Within PBE, Al₂La₃Ge₂ [Immm] is found to have a net magnetic moment of 0.00 μB per atom.
CoFe₃LiSi₅ [Cm] was studied in r2SCAN, where its net magnetic moment equals 0.00 μB per atom.
Within r2SCAN, TiAgF₆ [P2₁/c] is found to have a net magnetic moment of 0.00 μB per atom.
Within r2SCAN, Fe₂RbO₄ [P6₃22] is found to have a net magnetic moment of 0.00 μB per atom.
Ir₃Rh₄Mn₂Li₁₁O₂₀ [P1̄] was studied in r2SCAN+U (remark: the magnetic order is undecided), where its net magnetic moment equals 0.15 μB per atom.
tetragonal Na₃PS₄ [P4̄2₁c] was studied in PBE, where its net magnetic moment equals 0.00 μB per atom.
Within r2SCAN, NbTiS₂ [P6̄m2] is found to have a net magnetic moment of 0.00 μB per atom.
Within PBE, Tl₁₀SeI₈ [P1] is found to have a net magnetic moment of 0.00 μB per atom.
Within r2SCAN, K₄As₄O₉ [Pm] is found to have a net magnetic moment of 0.00 μB per atom.
WLi₂S₄ [I4̄] was studied in r2SCAN, where its net magnetic moment equals 0.00 μB per atom.
Bi₂Ba₃O₆ [I4/mmm] was studied in r2SCAN, where its net magnetic moment equals 0.00 μB per atom.
GdSiTe3 [R-3] was studied in r2SCAN+rVV10, where its net magnetic moment equals 0.00 μB per atom.
VFeO₃ [C2/m] was studied in r2SCAN+rVV10, where its net magnetic moment equals 0.60 μB per atom. Experimentally, VFeO3 (phase not stated) has a saturation moment per atom of 0.03 μB (4.2 K, at 11 kG, weak net moment, vibrating coil magnetometer).
Within r2SCAN, ScRhSi [P-62m] is found to have a net magnetic moment of 0.00 μB per atom.
Within PBE, Co6PtGe [Pmm2] is found to have a net magnetic moment of 1.18 μB per atom.
PdCuNaO₄ [P2/m] was studied in r2SCAN, where its net magnetic moment equals 0.00 μB per atom.